Simulation summary

Formula & Space group & System & Theory & Remark & Result \\
\hline
gas-phase dissociation SH(OiPr) → S(OiPr) + H & - & - & CCSD(T)//ωB97X-D3(BJ) & not checked against measurements & bond strength (BDE, 0 K) 3.23 eV \\
loss of F⁻ from GeF₃(OH) on gas-phase electron attachment to leave neutral GeF₂(OH) & - & - & PBE0-D3(BJ)//ωB97X-D3(BJ) & not checked against measurements & reaction threshold energy from thermochemistry at 0 K 1.93 eV \\
TiO₂ in its anatase form & - & (001)-oriented film under -3% biaxial strain, space group I41/amd, axes of the ideal anatase cell with a ≤ b, single domain, 0 K, constant strain & DFT-PBEsol & the same calculation in r2SCAN+rVV10 missed its lab check & cross-plane relative permittivity ε_r from the D–E chord between ±1 MV/cm 28.2; out-of-plane induced polarization at 1 MV/cm 2.41 μC cm⁻²; ESD (1 MV/cm, field normal to film) 1.21 J/cm³ \\
diamond cubic Si & Fd-3m & C on Si's site next to S on Si's site, charge 0, atom: S with 3 Si at 2.30 to 2.31 Å, part of the defect & r²SCAN ΔSCF & such values missed their lab check, which had only other elements; one k-point can split like atoms by about 0.3 eV & S 2p BE shift due to initial-state effects, relative to the S-on-Si defect at q = 0 -0.23 eV \\
a-In₂O₃ & - & O atom (bonded to 3 In at 2.07 to 2.13 Å), undefected host, quenched structure no. 1 & LAK on r²SCAN geometries & such values missed their lab check; a learned potential made the glass & nuclear quadrupole coupling constant C_Q of ¹⁷O 3.55 MHz \\
thermal ALD of TiSi2 on Si-terminated C54-TiSi2(111) from Ti(N(CH3)2)3Cp, then SiH2I2 & - & doses: 10 Pa for 2 s then 100 Pa for 10 s, with 5 s purges & a mean-field microkinetic model on rev-vdW-DF2 (worse than guessing on published processes) & this model missed its lab check; the model has no sink for the precursor's carbon, so any that stays limits growth; saturation is unsure, as dense layers rebuild the surface; no growth of TiSi2, with solid SiC favoured; that may be false, as this functional puts deposition too far uphill & net GPC (Si, 100 °C) 0.00 atoms/nm²; net GPC (Ti, 100 °C) 0.00 atoms/nm²; net GPC (Si, 200 °C) 0.00 atoms/nm²; net GPC (Ti, 200 °C) 0.00 atoms/nm²; net GPC (Si, 300 °C) 0.00 atoms/nm²; net GPC (Ti, 300 °C) 0.00 atoms/nm² \\
Mg-for-Al substitution at the (101̄0) 180° domain wall of wurtzite-structure AlN & - & defect of charge -1 at the zigzag IDB*, one per 93 Å² of wall, crystal biaxially strained by +2% in the basal plane & r²SCAN+rVV10 & - & d_min(Mg) at the lowest-energy domain-wall site 2.02 Å; Bader atomic charge of Mg in the minimum-energy configuration at the domain wall 1.70 e; shortest Mg bond length in the preferred domain 2.04 Å; QTAIM (Bader) net charge of Mg in its favored domain 1.70 e \\
H adatom on the Ir(111) surface with an initial F areal density of 11.6 nm⁻² & - & in-plane cell area 1.03 nm² & RPBE//rev-vdW-DF2 & the same calculation in rev-vdW-DF2 missed its lab check on clean surfaces & formation energy referenced to gas-phase H₂ -0.28 eV; adsorption energy difference from the bare surface (positive if weaker) 0.10 eV \\
pristine α-Al₂O₃(0001) & - & ordered monolayer of the alcohol C12H26O (R-OH → RO* + H*, R = dodecyl, H* on a surface anion), 5.11 molecules/nm², 1 per cell & r²SCAN+rVV10 on rev-vdW-DF2 geometries & not checked against measurements & ΔE_rxn per molecule (vs uncoated surface + gas, negative if favourable) -2.63 eV \\
MoO₂Cl₂ adsorbed on germanium (100)-(2×1) terminated with one Cl per dimer atom & - & associative (non-dissociative) adsorption at 0.78 nm⁻² & r²SCAN+rVV10 & not checked against measurements & E_ad (negative values indicate attraction to the surface) -0.42 eV \\
Cr3Si-type Mo₃Pt & - & at the r2SCAN equilibrium geometry & HSE06 + Boltzmann transport with a constant mean free path & not checked against measurements; the lattice has imaginary phonons at 295 K in one or more functionals & three-axis average of the transverse orbital MR at a field-mean free path product of 100 T nm 4.1 %; three-axis average of the transverse orbital MR at a field-mean free path product of 1000 T nm 68 %; orbital Δρ_∥/ρ_0 averaged over three axes at Bℓ = 100 T·nm 1.4 %; orbital Δρ_∥/ρ_0 averaged over three axes at Bℓ = 1000 T·nm 17 % \\
third transition state in the aqueous cleavage of the Ga-O bond of Ga(OH)2(H2O)-OGa(OH)2(H2O) (a cluster model of Ga2O3) by NH2OH (by its O) & - & 3 further explicit waters, etchant at 1 mol/L, a path on which the metal first binds the new group; at this point: Ga-O breaks & ωB97M-V/SMD//B3LYP-D4 & - & Wiberg bond index of the Ga–O bond to the leaving group 0.11; partial charge on the central Ga from IAO population analysis 1.34 e; q_IAO(leaving O) -0.86 e \\